{"formula": "methylated amorphous SiO2 (a model of SiOCH), with 2.8 Si-CH3 and 1.4 OH per nm²", "case": "bis(ethylcyclopentadienyl)ruthenium adsorbed on a full inhibitor layer of HCOOH (bound by HCOOH + OH* → CHO2* + H2O; 1.4 per nm²), less one molecule per cell,, 1.45 nm² cell", "xc": "transition-state theory on rev-vdW-DF2//r2SCAN+rVV10", "remark": "not checked against measurements; one patch of a glass that a learned potential made; the slab may have a lower form; with estimated vibrations", "150 °C rate constant for desorption as the intact molecule, as log10(k/s⁻¹)": 12.6}
{"formula": "underdense amorphous InGaZnO4 of density 5.24 g/cm³", "case": "Ga atom (neighbours O at 1.82, 1.82 and 1.87 Å; nearest metal Ga at 2.77 Å; 1.57 Å from the defect) with the most spin in its sphere at an O vacancy (charge +1; the missing O was bonded to 2 Ga and 1 Zn; nearest metals Ga at 1.6 Å, Ga at 1.8 Å, Zn at 2.0 Å, Zn at 3.1 Å and Ga at 3.7 Å)", "xc": "r2SCAN meta-GGA", "remark": "not checked against measurements; a learned potential made the glass; this method's Ga and In couplings were 30 to 70% too small in two measured radicals; the isotropic part lacks core polarization; this form is never the stable one in HSE06", "⁶⁹Ga isotropic HFC constant [MHz]": 856, "smallest-magnitude ⁶⁹Ga A-tensor principal value [MHz]": 791, "⁶⁹Ga hyperfine principal value (intermediate in magnitude) [MHz]": 797, "largest-magnitude principal value of the ⁶⁹Ga hyperfine tensor [MHz]": 980}